DFT results

r2SCAN meta-GGA run on tetragonal RaPd2P4 [I4/mmm, No. 139] finished: net spin moment = 0.00 μB/atom
r2SCAN meta-GGA run on monoclinic BaSe2O5 [P21/c, No. 14] finished: net spin moment = 0.00 μB/atom
r2SCAN meta-GGA run on MnCo3Ge2 [P-3m1] finished: net spin moment = 1.04 μB/atom
r2SCAN+rVV10 run on trigonal SrMg5P4 [P-3m1, No. 164] finished: net spin moment = 0.00 μB/atom
GGA-PBEsol run on hexagonal Pt2Si3 [P63/mmc, No. 194] finished: net spin moment = 0.00 μB/atom
r2SCAN+U run on orthorhombic FeIrO4 [Cmmm, No. 65] finished: net spin moment = 0.00 μB/atom
r2SCAN+rVV10 run on tetragonal Ca3UAs4 [I4/mmm, No. 139] finished: net spin moment = 0.00 μB/atom
r2SCAN+rVV10 run on orthorhombic LaBiF6 [Amm2, No. 38] finished: net spin moment = 0.00 μB/atom
r2SCAN meta-GGA run on tetragonal CsN3 [I4/mcm] finished: net spin moment = 0.00 μB/atom
r2SCAN meta-GGA run on orthorhombic Y4Ni2Zn3 [Cmmm, No. 65] finished: net spin moment = 0.00 μB/atom
r2SCAN meta-GGA run on monoclinic K2Hg3F8 [C2/m, No. 12] finished: net spin moment = 0.00 μB/atom
r2SCAN meta-GGA run on LaPdSn2 [Cmcm] finished: net spin moment = 0.00 μB/atom
r2SCAN meta-GGA run on triclinic MnGa2 [P-1, No. 2] finished: net spin moment = 0.00 μB/atom
optB86b-vdW run on Ga2GeSe [I-42d] finished: net spin moment = 0.00 μB/atom
r2SCAN meta-GGA run on cubic KPaO3 [Pm-3m, No. 221] finished: net spin moment = 0.00 μB/atom
HSE06 hybrid DFT run on Sr2Hf3O8 [C2/m] finished: net spin moment = 0.00 μB/atom
r2SCAN meta-GGA run on Mg3N2 [P-3m1] finished: net spin moment = 0.00 μB/atom
r2SCAN meta-GGA run on HfZn2Sn [P4/mmm] finished: net spin moment = 0.00 μB/atom
r2SCAN+U+rVV10 run on orthorhombic YMoO3 [Pnma, No. 62] finished: net spin moment = 0.00 μB/atom
r2SCAN meta-GGA run on monoclinic Dy2Al3Si2 [C2/m, No. 12] (remark: 4f moments left out) finished: net spin moment = 0.00 μB/atom
r2SCAN meta-GGA run on α-V3S finished: net spin moment = 0.00 μB/atom
r2SCAN0 run on rhombohedral BaSr2(PO4)2 [R-3m, No. 166] finished: net spin moment = 0.00 μB/atom
r2SCAN meta-GGA run on Sm3IrGe2 [Pnma] (remark: 4f moments left out) finished: net spin moment = 0.00 μB/atom
r2SCAN+U run on trigonal HfVI6 [P-31m, No. 162] finished: net spin moment = 0.00 μB/atom